Computed values

Cd3O2Cl2(0 0 1) surface (space group No. 14), 8.9-Å-thick slab; EV93; ionization energy 5.9 eV
Cs2KNiF6(1 1 0) surface (space group No. 225), 12.5-Å-thick slab; DFT-HSE06 (remark: doubtful); ionization energy 6.9 eV
Mo2S3Te (space group P2/m), sheet, 3 layers; r2SCAN+D3(BJ)+SOC (remark: doubtful); ionization energy 5.6 eV
SnZnSe2 (space group No. 186), atomically thin sheet, 2-layer slab; DFT (LDA) (remark: doubtful); ionization energy 6.3 eV
Rb2Co2NiS4(1 1 0) surface (space group No. 69), 7.3-Å-thick slab; DFT-r2SCAN; ionization energy 3.5 eV
Tl2Cu2ZrS4(0 1 0) surface (space group No. 12), 3.7-Å-thick slab; DFT (LDA); ionization energy 5.4 eV
ZrSnSSe3 (space group No. 6), atomically thin sheet, 2-layer slab; r2SCAN+D3(BJ) (remark: doubtful); ionization energy 6.3 eV
ordered Cs0.2Rb0.8Br(1 1 0) surface (space group No. 139), 6.9-Å-thick slab; DFT-r2SCAN; ionization energy 5.9 eV
SrAlSiH(11-20) surface (space group No. 156), 4.2-Å-thick slab; DFT-PBEsol; ionization energy 3.8 eV
BaAgF5(0 0 1) surface (space group No. 2), 7.6-Å-thick slab; DFT-PBEsol; ionization energy 8.7 eV
Ga2GeSe(1 1 0) surface (space group No. 122), 6.1-Å-thick slab; HISS; ionization energy 5.3 eV
CuSe2Cl (space group No. 14), atomically thin sheet, 3-layer slab; PBEsol+D3; ionization energy 5.6 eV